Relaxed structures from a DFT study of interstitial Fe in GeSi3 (P-4m2)

They can include metastable forms and reference structures, such as a clean host or a free molecule. Learned potentials proposed many of the starting structures, and made any amorphous part.

A periodic cell (FeGe12Si36, charge +3, net moment 3 μB), relaxed in HSE06 with forces of up to 0.14 eV/Å left:
49
Lattice="-3.8855 -7.7711 -5.4926 3.8855 -7.7711 5.4926 -7.7711 3.8855 5.4926" pbc="T T T"
Si -1.942 -9.714 -2.735
Si -5.882 -5.832 -2.719
Si -1.943 -5.833 -2.699
Si -1.952 -11.663 -1.401
Si -5.824 -7.787 -1.386
Si -1.941 -7.794 -1.376
Si -5.81 -3.867 -1.404
Si -1.942 -3.869 -1.384
Ge -0.01 -11.621 -0.007
Ge -7.762 -7.773 -0.008
Ge -3.889 -7.768 -0.004
Ge -7.747 -3.927 -0.016
Ge -3.884 -3.887 -0.003
Ge -0.006 -3.888 0.004
Ge -0.017 -0.029 -0.002
Si -3.875 -9.712 1.41
Si 0.01 -9.696 1.427
Si -7.794 -5.848 1.418
Si -3.862 -5.832 1.399
Si -0.005 -5.827 1.416
Si 0.002 -1.957 1.436
Si -7.755 -1.944 1.443
Si -3.873 -1.947 1.401
Si -0.034 -13.593 1.479
Si -5.831 -9.714 2.719
Si -1.94 -9.712 2.736
Si -5.821 -5.754 2.684
Si -1.939 -5.821 2.747
Si 1.935 -5.822 2.74
Si -1.948 -1.945 2.748
Si 1.945 -9.711 2.756
Si -5.792 -1.947 2.752
Si -5.82 -11.738 4.047
Si -5.812 -7.689 4.05
Si -1.923 -7.776 4.076
Si 1.936 -7.756 4.084
Si -5.826 -3.879 4.123
Si -1.935 -3.883 4.095
Si -5.834 -0.015 4.124
Fe -5.856 -9.721 5.419
Ge 0.002 -7.78 5.485
Ge -3.855 -7.74 5.477
Ge -7.769 -3.877 5.492
Ge -3.868 -3.878 5.483
Ge -0.002 -3.88 5.487
Si -3.908 -5.811 6.904
Si 0.003 -5.827 6.873
Si -3.903 -1.944 6.906
Si -1.941 -5.907 8.181

A periodic cell (FeGe12Si36, charge +1, net moment 3 μB), relaxed in DD-RSH-CAM with forces of up to 0.19 eV/Å left:
49
Lattice="-3.8855 -7.7711 -5.4926 3.8855 -7.7711 5.4926 -7.7711 3.8855 5.4926" pbc="T T T"
Si -1.938 -9.715 -2.731
Si -5.87 -5.826 -2.718
Si -1.943 -5.832 -2.685
Si -1.949 -11.662 -1.412
Si -5.824 -7.78 -1.404
Si -1.943 -7.789 -1.386
Si -5.806 -3.871 -1.415
Si -1.934 -3.87 -1.396
Ge -3.888 -11.651 0.004
Ge -0.005 -11.639 -0.008
Ge -7.762 -7.781 0.007
Ge -3.891 -7.776 0.013
Ge 0.001 -7.777 0.012
Ge -7.735 -3.93 -0.002
Ge -3.874 -3.882 0.004
Ge 0.004 -3.894 0.014
Ge -0.04 -0.06 0.009
Si -3.89 -9.715 1.411
Si 0.005 -9.718 1.411
Si -7.786 -5.846 1.406
Si -3.863 -5.825 1.391
Si 0.002 -5.837 1.406
Si -7.738 -1.963 1.446
Si 0.005 -1.971 1.43
Si -3.875 -1.94 1.396
Si -0.039 -13.632 1.45
Si -1.945 -9.712 2.739
Si 1.939 -9.719 2.749
Si 1.94 -5.828 2.749
Si -5.821 -5.735 2.693
Si -5.837 -9.687 2.751
Si -1.937 -5.823 2.753
Si -5.789 -1.916 2.773
Si -1.945 -1.946 2.752
Si -5.823 -7.649 4.009
Si -5.834 -11.727 4.065
Si -1.933 -7.776 4.068
Si 1.931 -7.773 4.067
Si -5.828 -3.856 4.098
Si -1.941 -3.884 4.085
Si -5.825 0.02 4.1
Fe -5.832 -9.707 5.463
Ge -3.874 -7.755 5.475
Ge 0 -7.775 5.489
Ge -3.878 -3.891 5.497
Si -3.905 -5.832 6.891
Si 0.001 -5.829 6.873
Si -3.895 -1.953 6.901
Si -1.945 -5.856 8.196

A periodic cell (FeGe12Si36, net moment 2 μB), relaxed in DD-RSH-CAM:
49
Lattice="-3.8855 -7.7711 -5.4926 3.8855 -7.7711 5.4926 -7.7711 3.8855 5.4926" pbc="T T T"
Si -1.97 -9.746 -2.747
Si -5.851 -5.851 -2.722
Si -1.965 -5.853 -2.745
Si -1.953 -11.691 -1.428
Si -5.887 -7.808 -1.417
Si -1.959 -7.801 -1.425
Si -5.852 -3.908 -1.407
Si -1.943 -3.91 -1.427
Ge -3.921 -7.806 -0.05
Ge -0.024 -7.795 0.003
Ge -7.783 -3.916 0.014
Ge -3.886 -3.872 -0.025
Ge -0.018 -3.915 0.004
Ge -0.016 -0.034 0.012
Ge -0.072 -11.681 0.063
Si -0.032 -13.644 1.422
Si -3.938 -9.794 1.352
Si -0.03 -9.722 1.419
Si -7.81 -5.868 1.397
Si -0.029 -5.853 1.4
Si -3.933 -5.821 1.352
Si -7.801 -1.976 1.414
Si -3.908 -1.99 1.437
Si -0.032 -1.98 1.408
Si 1.922 -9.736 2.749
Si 1.914 -5.861 2.748
Si -5.88 -5.84 2.748
Si -5.88 -9.766 2.751
Si -1.957 -9.733 2.771
Fe -3.893 -7.809 2.774
Si -1.95 -5.856 2.754
Si -5.859 -1.966 2.758
Si -1.96 -1.987 2.759
Si -5.842 -11.692 4.092
Si -5.932 -7.805 4.115
Si 1.93 -7.799 4.086
Si -5.851 -3.908 4.086
Si -1.974 -3.925 4.079
Si -5.854 -0.027 4.079
Si -1.871 -7.789 4.158
Ge -3.902 -7.796 5.537
Ge -0.012 -3.966 5.463
Ge -3.905 -3.914 5.5
Ge -3.92 -0.034 5.503
Ge 0.048 -7.802 5.572
Si -3.915 -5.843 6.906
Si -0.022 -5.846 6.931
Si -3.925 -1.974 6.89
Si -1.972 -5.856 8.251

A periodic cell (FeGe12Si36, charge +4), relaxed in DD-RSH-CAM:
49
Lattice="-3.8855 -7.7711 -5.4926 3.8855 -7.7711 5.4926 -7.7711 3.8855 5.4926" pbc="T T T"
Si -1.938 -9.73 -2.738
Si -5.894 -5.824 -2.702
Si -1.943 -5.829 -2.743
Si -1.953 -11.679 -1.401
Si -5.826 -7.79 -1.388
Si -1.948 -7.786 -1.4
Si -5.821 -3.856 -1.403
Si -1.946 -3.872 -1.405
Ge -0.012 -11.628 -0.014
Ge -7.756 -7.774 -0.004
Ge -3.886 -7.773 -0.018
Ge -7.761 -3.904 -0.021
Ge -3.884 -3.892 -0.022
Ge -0.023 -0.018 0.001
Si -3.876 -9.714 1.424
Si 0.017 -9.701 1.429
Si -7.794 -5.833 1.425
Si -3.862 -5.832 1.411
Si -0.018 -5.829 1.415
Si -3.863 -1.953 1.414
Si 0.017 -1.959 1.435
Si -0.075 -13.596 1.472
Si -7.696 -1.947 1.475
Si -5.829 -9.718 2.719
Si -1.935 -9.709 2.72
Si -5.817 -5.753 2.684
Si -1.942 -5.825 2.746
Si 1.925 -5.828 2.723
Si -1.93 -1.946 2.731
Si 1.943 -9.697 2.753
Si -5.755 -1.946 2.785
Si -5.839 -11.733 4.042
Si -5.824 -7.69 4.035
Si -1.927 -7.785 4.08
Si 1.931 -7.749 4.09
Si -5.822 -3.886 4.131
Si -1.939 -3.88 4.095
Si -5.824 0.001 4.125
Fe -5.829 -9.71 5.476
Ge -3.858 -7.761 5.482
Ge 0.001 -7.778 5.484
Ge -7.78 -3.881 5.475
Ge -3.864 -3.884 5.487
Ge -0.003 -3.879 5.477
Ge -7.78 -0.005 5.474
Si -3.915 -5.825 6.915
Si -0.003 -5.827 6.893
Si -3.907 -1.943 6.921
Si -1.949 -5.892 8.185

A periodic cell (FeGe12Si36, charge -2), relaxed in DD-RSH-CAM with forces of up to 0.16 eV/Å left:
49
Lattice="-3.8855 -7.7711 -5.4926 3.8855 -7.7711 5.4926 -7.7711 3.8855 5.4926" pbc="T T T"
Si -1.961 -9.7 -2.742
Fe -3.897 -7.754 -2.729
Si -5.804 -5.854 -2.736
Si -1.945 -11.646 -1.413
Si -5.845 -7.783 -1.389
Si -1.944 -7.763 -1.404
Si -5.831 -3.899 -1.416
Si -1.955 -3.904 -1.443
Ge -3.886 -7.773 0.036
Ge -0.004 -7.762 0.02
Ge -7.784 -3.892 -0.013
Ge -3.879 -3.889 0.008
Ge -7.768 -7.778 0.054
Si -0.015 -13.589 1.371
Si -3.879 -9.722 1.406
Si -0.008 -9.701 1.399
Si -7.789 -5.805 1.415
Si -3.889 -5.829 1.421
Si -0.003 -5.818 1.397
Si -7.776 -1.959 1.396
Si -3.875 -1.954 1.422
Si 0.001 -1.916 1.383
Si -5.817 -9.704 2.738
Si -5.829 -5.829 2.739
Si -9.722 -1.951 2.73
Si -5.825 -1.936 2.745
Si -1.935 -9.711 2.753
Si -1.935 -5.838 2.756
Si 1.93 -5.826 2.756
Si -1.917 -1.943 2.756
Si -5.84 -11.657 4.046
Si -5.79 -7.763 4.051
Si -1.912 -7.781 4.086
Si 1.923 -7.781 4.053
Si -5.849 -3.883 4.073
Si -1.951 -3.886 4.073
Si -5.802 -0.004 4.079
Ge -3.86 -7.774 5.498
Ge 0.021 -7.787 5.518
Ge -7.737 -7.745 5.474
Ge -3.899 -3.887 5.494
Ge 0.002 -3.904 5.501
Ge -7.765 0.004 5.468
Si -3.885 -5.825 6.899
Si 0.019 -5.848 6.905
Si -3.902 -1.972 6.923
Si -5.832 -5.844 8.223
Si -1.93 -5.844 8.234
Ge -3.893 -3.869 10.936

A periodic cell (FeGe12Si36, charge -2, net moment 2 μB), relaxed in DD-RSH-CAM:
49
Lattice="-3.8855 -7.7711 -5.4926 3.8855 -7.7711 5.4926 -7.7711 3.8855 5.4926" pbc="T T T"
Fe -3.916 -7.773 -2.735
Si -5.824 -5.831 -2.72
Si -1.942 -11.655 -1.416
Si -1.893 -7.756 -1.405
Si -5.823 -3.89 -1.414
Si -1.958 -3.895 -1.445
Si -5.941 -7.772 -1.328
Ge -3.873 -11.654 0.009
Ge -3.895 -7.761 0.048
Ge -7.779 -3.887 -0.018
Ge -3.872 -3.888 0.008
Ge 0.027 -7.771 0.051
Si -0.003 -13.568 1.346
Si 0.013 -1.985 1.346
Si -3.885 -9.708 1.414
Si -0.005 -9.722 1.409
Si -7.78 -5.797 1.413
Si -3.891 -5.816 1.424
Si -0.004 -5.817 1.411
Si -3.874 -1.958 1.412
Si -7.764 -1.946 1.386
Si -5.822 -9.707 2.738
Si -5.825 -5.826 2.744
Si -9.692 -1.92 2.722
Si -5.82 -1.94 2.742
Si -1.938 -9.706 2.758
Si -9.703 -5.834 2.753
Si -1.937 -5.823 2.757
Si 1.925 -5.828 2.773
Si -1.93 -1.95 2.764
Si -5.827 -11.656 4.029
Si -5.785 -7.763 4.046
Si -1.919 -7.768 4.069
Si 1.921 -7.788 4.052
Si -5.839 -3.886 4.073
Si -1.934 -3.881 4.069
Si -5.821 -0.006 4.06
Ge -7.776 -0.046 5.449
Ge -3.856 -7.772 5.494
Ge 0.018 -7.781 5.517
Ge -7.736 -7.727 5.455
Ge -3.883 -3.893 5.491
Ge -3.961 -0.012 5.594
Si -3.888 -5.831 6.895
Si 0.015 -5.83 6.894
Si -3.911 -1.991 6.933
Si -5.824 -5.852 8.229
Si -1.93 -5.836 8.228
Ge -3.878 -3.894 10.917

A periodic cell (FeGe12Si36, charge -4), relaxed in DD-RSH-CAM with forces of up to 0.17 eV/Å left:
49
Lattice="-3.8855 -7.7711 -5.4926 3.8855 -7.7711 5.4926 -7.7711 3.8855 5.4926" pbc="T T T"
Si -1.95 -9.707 -2.745
Fe -3.849 -7.908 -2.717
Si -5.826 -5.843 -2.74
Si -1.963 -3.904 -1.465
Si -1.95 -11.634 -1.422
Si -5.875 -7.769 -1.439
Si -1.895 -7.751 -1.38
Si -5.821 -3.898 -1.431
Ge -3.882 -11.631 0.013
Ge -3.89 -7.733 0.018
Ge -7.761 -3.887 0.008
Ge -3.873 -3.875 0
Ge -7.779 -7.792 0.054
Si -0.003 -1.988 1.345
Si -0.021 -13.616 1.389
Si -3.892 -9.681 1.405
Si -0.009 -9.742 1.408
Si -7.795 -5.823 1.405
Si -3.903 -5.797 1.419
Si 0.002 -5.816 1.411
Si -7.775 -1.936 1.401
Si -3.889 -1.945 1.405
Si -5.832 -5.814 2.741
Si -9.712 -1.954 2.746
Si -1.937 -1.949 2.732
Si -5.814 -9.706 2.755
Si -1.945 -9.712 2.754
Si -1.942 -5.808 2.753
Si 1.937 -5.821 2.776
Si -5.82 -1.949 2.755
Si -5.829 -7.752 4.036
Si -5.821 -11.649 4.052
Si -1.94 -7.766 4.067
Si 1.933 -7.775 4.056
Si -5.804 -3.882 4.074
Si -1.934 -3.862 4.052
Si -5.821 -0.007 4.071
Ge -7.757 -7.775 5.49
Ge -3.892 -7.767 5.49
Ge 0.01 -7.768 5.511
Ge -7.727 -3.892 5.543
Ge -3.857 -3.879 5.516
Ge -7.788 -0.037 5.461
Si -3.893 -5.828 6.903
Si 0 -5.815 6.889
Si -3.902 -1.959 6.939
Si -5.827 -5.838 8.236
Si -1.936 -5.822 8.251
Ge -3.877 -3.906 10.957

A periodic cell (FeGe12Si36, charge -4, net moment 2 μB), relaxed in DD-RSH-CAM with forces of up to 0.22 eV/Å left:
49
Lattice="-3.8855 -7.7711 -5.4926 3.8855 -7.7711 5.4926 -7.7711 3.8855 5.4926" pbc="T T T"
Fe -3.875 -7.847 -2.716
Si -5.835 -5.832 -2.736
Si -1.943 -11.639 -1.422
Si -5.964 -7.776 -1.409
Si -1.818 -7.759 -1.383
Si -5.82 -3.888 -1.433
Si -1.955 -3.897 -1.449
Ge -3.873 -11.652 0.011
Ge -3.886 -7.754 0.018
Ge -7.755 -3.885 0.001
Ge -3.876 -3.888 -0.003
Si -0.012 -1.987 1.334
Si -0.015 -13.568 1.363
Si -3.894 -9.706 1.398
Si -0.002 -9.737 1.416
Si -7.789 -5.811 1.408
Si -3.907 -5.808 1.406
Si 0.004 -5.797 1.447
Si -3.905 -1.957 1.397
Si -7.768 -1.942 1.392
Si -5.82 -9.712 2.747
Si -1.945 -9.716 2.749
Si -5.833 -5.806 2.746
Si -1.966 -1.959 2.739
Si -9.689 -1.94 2.739
Si -9.691 -5.817 2.772
Si -1.951 -5.814 2.753
Si 1.936 -5.819 2.795
Si -5.827 -1.958 2.753
Si -5.807 -11.656 4.041
Si -5.813 -7.753 4.026
Si -1.936 -7.767 4.047
Si -5.824 -0.01 4.046
Si 1.92 -7.779 4.052
Si -5.813 -3.884 4.081
Si -1.934 -3.878 4.07
Ge -3.877 -7.772 5.484
Ge 0.006 -7.78 5.507
Ge -7.741 -7.734 5.458
Ge -3.867 -3.885 5.519
Ge -7.771 -0.05 5.458
Ge -7.693 -3.872 5.594
Ge -3.946 -0.024 5.581
Si -3.893 -5.84 6.891
Si -0.002 -5.833 6.89
Si -3.912 -1.968 6.944
Si -5.822 -5.844 8.244
Si -1.936 -5.834 8.241
Ge -3.876 -3.876 10.929

A periodic cell (FeGe12Si36, charge -3, net moment 1 μB), relaxed in DD-RSH-CAM with forces of up to 0.24 eV/Å left:
49
Lattice="-3.8855 -7.7711 -5.4926 3.8855 -7.7711 5.4926 -7.7711 3.8855 5.4926" pbc="T T T"
Si -1.924 -9.698 -2.719
Fe -3.865 -7.839 -2.688
Si -5.83 -5.843 -2.738
Si -1.928 -11.634 -1.411
Si -5.956 -7.786 -1.403
Si -1.803 -7.749 -1.387
Si -5.839 -3.895 -1.429
Si -1.945 -3.892 -1.433
Ge -3.876 -11.653 -0.001
Ge -3.876 -7.758 0.012
Ge -7.78 -3.887 -0.005
Ge -3.884 -3.891 -0.013
Si -0.031 -1.975 1.334
Si -0.016 -13.572 1.359
Si -3.888 -9.706 1.392
Si -0.002 -9.726 1.414
Si -7.791 -5.806 1.414
Si -3.901 -5.817 1.399
Si 0.003 -5.805 1.448
Si -3.907 -1.958 1.392
Si -7.768 -1.947 1.394
Si -5.817 -9.708 2.737
Si -1.945 -9.716 2.747
Si -5.827 -5.818 2.741
Si -1.98 -1.968 2.738
Si -9.689 -1.926 2.733
Si -5.827 -1.946 2.748
Si 1.945 -9.725 2.752
Si -1.953 -5.827 2.754
Si 1.934 -5.815 2.794
Si -5.831 -11.657 4.041
Si -5.793 -7.757 4.033
Si -1.928 -7.774 4.059
Si 1.916 -7.774 4.057
Si -5.833 -3.885 4.075
Si -1.952 -3.885 4.077
Si -5.806 -0.005 4.05
Ge -3.865 -7.77 5.492
Ge 0.007 -7.781 5.507
Ge -7.721 -7.733 5.458
Ge -3.888 -3.885 5.509
Ge -7.754 -0.046 5.463
Ge -7.699 -3.868 5.592
Ge -3.931 -0.022 5.58
Si -3.896 -5.832 6.894
Si 0.006 -5.834 6.887
Si -3.912 -1.974 6.943
Si -1.933 -5.836 8.229
Ge -3.891 -3.879 10.93

A periodic cell (FeGe12Si36, charge -1, net moment 1 μB), relaxed in DD-RSH-CAM with forces of up to 0.18 eV/Å left:
49
Lattice="-3.8855 -7.7711 -5.4926 3.8855 -7.7711 5.4926 -7.7711 3.8855 5.4926" pbc="T T T"
Si -5.845 -5.81 -2.752
Si -1.933 -9.704 -2.721
Fe -3.825 -7.819 -2.739
Si -1.949 -11.644 -1.417
Si -5.896 -7.769 -1.407
Si -5.832 -3.877 -1.413
Si -1.964 -3.898 -1.432
Si -1.837 -7.752 -1.335
Ge -3.875 -11.656 0.007
Ge -3.878 -7.761 0.036
Ge -7.775 -3.884 0
Ge -3.887 -3.888 -0.002
Ge -7.806 -7.772 0.061
Si -0.025 -13.558 1.342
Si -0.027 -2.006 1.331
Si -3.889 -9.718 1.404
Si -0.004 -9.733 1.424
Si -7.783 -5.806 1.414
Si -3.885 -5.809 1.412
Si 0.002 -5.815 1.433
Si -3.9 -1.953 1.391
Si -7.775 -1.945 1.395
Si -5.825 -9.713 2.744
Si -5.824 -5.819 2.739
Si -1.965 -1.969 2.742
Si -9.702 -1.941 2.748
Si -5.829 -1.945 2.741
Si -1.948 -9.713 2.754
Si -1.944 -5.824 2.761
Si 1.94 -5.823 2.772
Si -5.821 -11.662 4.056
Si -5.807 -7.764 4.05
Si -1.941 -7.772 4.075
Si 1.912 -7.777 4.055
Si -5.807 -3.878 4.063
Si -1.937 -3.89 4.085
Si -5.816 -0.005 4.064
Ge -7.77 -0.063 5.45
Ge -3.881 -7.771 5.496
Ge 0.001 -7.774 5.502
Ge -7.75 -7.724 5.457
Ge -3.88 -3.887 5.5
Ge -7.68 -3.884 5.566
Si -3.891 -5.829 6.897
Si -0.009 -5.831 6.882
Si -3.901 -1.964 6.919
Si -5.825 -5.842 8.241
Si -1.94 -5.835 8.235
Ge -3.896 -3.889 10.925

A periodic cell (FeGe12Si36, charge +2, net moment 2 μB), relaxed in DD-RSH-CAM with forces of up to 0.15 eV/Å left:
49
Lattice="-3.8855 -7.7711 -5.4926 3.8855 -7.7711 5.4926 -7.7711 3.8855 5.4926" pbc="T T T"
Si -1.934 -9.719 -2.726
Si -5.867 -5.828 -2.732
Si -1.943 -5.832 -2.694
Si -1.949 -11.671 -1.403
Si -5.821 -7.779 -1.399
Si -1.942 -7.787 -1.38
Si -5.807 -3.874 -1.413
Si -1.934 -3.871 -1.39
Ge -3.889 -11.643 -0.003
Ge -7.76 -7.779 -0.003
Ge -3.889 -7.781 0.005
Ge 0.002 -7.779 0.005
Ge -7.735 -3.933 -0.012
Ge -3.875 -3.879 -0.006
Ge 0.003 -3.888 0.005
Ge -0.037 -0.066 0.002
Si -3.889 -9.714 1.429
Si 0.012 -9.718 1.425
Si -7.788 -5.845 1.415
Si -3.865 -5.825 1.392
Si -0.007 -5.835 1.41
Si -7.747 -1.962 1.448
Si 0.011 -1.97 1.446
Si -3.874 -1.942 1.41
Si -0.033 -13.632 1.452
Si -1.939 -9.711 2.736
Si -1.942 -5.823 2.745
Si 1.935 -5.83 2.737
Si -5.82 -5.736 2.683
Si -1.941 -1.948 2.75
Si -5.838 -9.687 2.752
Si 1.945 -9.715 2.752
Si -5.795 -1.917 2.763
Si -5.822 -7.643 4.021
Si -5.834 -11.737 4.076
Si -1.932 -7.774 4.076
Si 1.931 -7.768 4.077
Si -5.831 -3.86 4.103
Si -1.944 -3.887 4.095
Si -5.825 0.019 4.107
Fe -5.84 -9.711 5.44
Ge 0.001 -7.778 5.484
Ge -7.774 -7.746 5.475
Ge -3.873 -7.749 5.466
Ge -3.882 -3.888 5.489
Si -3.906 -5.83 6.9
Si 0 -5.826 6.877
Si -3.894 -1.95 6.911
Si -1.944 -5.86 8.186

A periodic cell (FeGe12Si36, charge +2, net moment 4 μB), relaxed in DD-RSH-CAM with forces of up to 0.11 eV/Å left:
49
Lattice="-3.8855 -7.7711 -5.4926 3.8855 -7.7711 5.4926 -7.7711 3.8855 5.4926" pbc="T T T"
Si -1.939 -9.717 -2.723
Si -5.9 -5.824 -2.696
Si -1.942 -5.826 -2.681
Si -1.959 -11.674 -1.421
Si -5.825 -7.785 -1.4
Si -1.94 -7.79 -1.389
Si -5.813 -3.859 -1.411
Si -1.939 -3.864 -1.391
Ge -0.03 -11.625 0.003
Ge -7.761 -7.772 0.006
Ge -3.89 -7.772 0.006
Ge 0 -7.77 0.013
Ge -7.751 -3.908 0.001
Ge -3.883 -3.884 0.011
Ge -0.002 -3.886 0.015
Ge -0.04 -0.041 0.008
Si -3.869 -9.714 1.396
Si 0.015 -9.702 1.417
Si -7.796 -5.841 1.407
Si -3.864 -5.831 1.388
Si -0.008 -5.829 1.4
Si 0.013 -1.961 1.429
Si -3.86 -1.945 1.398
Si -0.064 -13.611 1.478
Si -7.706 -1.939 1.486
Si -5.832 -9.711 2.704
Si -1.938 -9.708 2.739
Si -1.941 -5.819 2.75
Si 1.932 -5.83 2.736
Si -5.824 -5.742 2.687
Si 1.946 -9.715 2.758
Si -5.753 -1.942 2.797
Si -1.935 -1.944 2.754
Si -5.843 -11.748 4.015
Si -5.825 -7.675 4.009
Si -1.923 -7.771 4.061
Si 1.928 -7.762 4.062
Si -5.825 -3.882 4.114
Si -1.94 -3.884 4.081
Si -5.828 -0.002 4.112
Fe -5.833 -9.709 5.46
Ge 0.002 -7.784 5.493
Ge -3.852 -7.747 5.485
Ge -3.87 -3.887 5.496
Ge -0.006 -3.88 5.494
Si -3.906 -5.82 6.895
Si 0.003 -5.831 6.86
Si -3.907 -1.947 6.889
Si -1.939 -5.908 8.184

A periodic cell (FeGe12Si36, charge +4, net moment 4 μB), relaxed in DD-RSH-CAM with forces of up to 0.15 eV/Å left:
49
Lattice="-3.8855 -7.7711 -5.4926 3.8855 -7.7711 5.4926 -7.7711 3.8855 5.4926" pbc="T T T"
Si -1.948 -9.719 -2.746
Si -5.913 -5.829 -2.692
Si -1.941 -5.829 -2.723
Si -1.952 -11.665 -1.408
Si -5.832 -7.791 -1.383
Si -1.943 -7.788 -1.391
Si -5.816 -3.856 -1.399
Si -1.941 -3.869 -1.396
Ge -0.02 -11.627 -0.008
Ge -3.888 -7.765 -0.02
Ge -7.749 -3.908 -0.009
Ge -3.881 -3.891 -0.018
Ge -0.006 -3.896 -0.009
Ge -0.037 -0.034 -0.001
Si -3.862 -9.71 1.405
Si 0.009 -9.691 1.426
Si -7.799 -5.841 1.425
Si -3.867 -5.828 1.413
Si -0.006 -5.827 1.429
Si 0 -1.966 1.439
Si -3.856 -1.947 1.407
Si -0.088 -13.603 1.497
Si -7.687 -1.933 1.489
Si -5.82 -9.715 2.688
Si -1.937 -9.711 2.724
Si 1.94 -9.709 2.743
Si -1.94 -5.821 2.74
Si -5.826 -5.746 2.681
Si -1.938 -1.949 2.744
Si -5.737 -1.951 2.785
Si -5.84 -11.732 4.024
Si -5.816 -7.692 4.022
Si -1.923 -7.776 4.071
Si 1.928 -7.759 4.079
Si -5.823 -3.884 4.134
Si -1.936 -3.885 4.097
Si -5.829 -0.012 4.13
Fe -5.844 -9.719 5.469
Ge 0 -7.778 5.474
Ge -3.846 -7.745 5.477
Ge -7.774 -3.871 5.48
Ge -3.864 -3.88 5.483
Ge 0.002 -3.883 5.473
Ge -3.877 -0.006 5.486
Si -3.907 -5.817 6.917
Si -0.006 -5.829 6.887
Si -3.906 -1.943 6.915
Si -1.944 -5.912 8.186
Si -5.834 -1.94 8.225

A periodic cell (FeGe12Si36, charge +3, net moment 3 μB), relaxed in DD-RSH-CAM with forces of up to 0.13 eV/Å left:
49
Lattice="-3.8855 -7.7711 -5.4926 3.8855 -7.7711 5.4926 -7.7711 3.8855 5.4926" pbc="T T T"
Si -1.936 -9.717 -2.726
Si -5.899 -5.829 -2.704
Si -1.942 -5.827 -2.687
Si -1.958 -11.672 -1.409
Si -5.824 -7.788 -1.393
Si -1.941 -7.789 -1.38
Si -5.811 -3.862 -1.408
Si -1.939 -3.864 -1.386
Ge -0.026 -11.619 -0.005
Ge -7.759 -7.774 -0.003
Ge -3.889 -7.772 -0.001
Ge 0 -7.768 0.005
Ge -7.747 -3.912 -0.012
Ge -3.882 -3.884 -0.001
Ge -0.003 -3.882 0.007
Ge -0.034 -0.04 0
Si -3.876 -9.713 1.41
Si 0.015 -9.699 1.43
Si -7.796 -5.84 1.413
Si -3.863 -5.83 1.397
Si -0.008 -5.826 1.412
Si 0.014 -1.958 1.442
Si -3.866 -1.946 1.406
Si -0.061 -13.603 1.49
Si -7.715 -1.934 1.482
Si -5.837 -9.714 2.708
Si -1.941 -9.709 2.731
Si -1.94 -5.821 2.744
Si 1.934 -5.828 2.733
Si -5.824 -5.742 2.678
Si -1.937 -1.945 2.745
Si 1.948 -9.711 2.755
Si -5.763 -1.946 2.785
Si -5.836 -11.761 4.021
Si -5.821 -7.666 4.019
Si -1.919 -7.775 4.068
Si 1.932 -7.761 4.073
Si -5.828 -3.885 4.119
Si -1.94 -3.884 4.088
Si -5.83 -0.007 4.119
Fe -5.842 -9.715 5.446
Ge 0.006 -7.781 5.484
Ge -3.849 -7.741 5.472
Ge -3.87 -3.888 5.485
Ge -0.006 -3.876 5.486
Si -3.909 -5.821 6.903
Si 0 -5.829 6.871
Si -3.907 -1.95 6.899
Si -1.942 -5.914 8.175

A periodic cell (FeGe12Si36, charge +1, net moment 3 μB), relaxed in HSE06 with forces of up to 0.11 eV/Å left:
49
Lattice="-3.8855 -7.7711 -5.4926 3.8855 -7.7711 5.4926 -7.7711 3.8855 5.4926" pbc="T T T"
Si -5.827 -5.856 -2.784
Si -1.948 -9.716 -2.744
Si -1.968 -5.825 -2.726
Si -1.94 -11.653 -1.404
Si -5.828 -7.761 -1.391
Si -1.937 -7.78 -1.402
Si -5.834 -3.955 -1.414
Si -1.922 -3.873 -1.411
Ge -3.877 -11.657 0.004
Ge -0.005 -11.653 0.009
Ge -3.877 -7.779 0.004
Ge -0.006 -7.774 0.012
Ge -7.802 -3.935 0.007
Ge -3.858 -3.925 -0.004
Si 0.006 -13.601 1.383
Si -3.891 -9.72 1.41
Si -0.006 -9.715 1.411
Si -7.768 -5.853 1.421
Si -3.901 -5.845 1.402
Si 0.021 -5.826 1.391
Si -7.792 -1.966 1.431
Si -3.866 -1.956 1.426
Si 0.007 -1.941 1.392
Si 1.94 -9.713 2.741
Si -1.936 -5.754 2.698
Si -5.83 -9.711 2.753
Si -1.949 -9.695 2.766
Si -5.826 -5.83 2.759
Si -5.826 -1.948 2.794
Si -1.915 -1.927 2.762
Si -1.937 -7.666 4.039
Si -5.838 -11.656 4.075
Si -5.837 -7.774 4.089
Si 1.954 -7.777 4.073
Si -5.831 -3.904 4.106
Si -1.943 -3.865 4.102
Si -5.823 0.013 4.096
Fe -1.946 -9.708 5.452
Ge 0.013 -7.75 5.478
Ge -3.891 -7.749 5.486
Ge -3.886 -3.888 5.502
Ge -7.762 0.002 5.497
Ge -3.886 -0.008 5.503
Ge -7.77 3.883 5.491
Si -3.881 -5.828 6.901
Si -0.017 -5.827 6.891
Si -3.882 -1.949 6.897
Si -1.945 -5.83 8.243
Si -5.821 -1.938 8.246
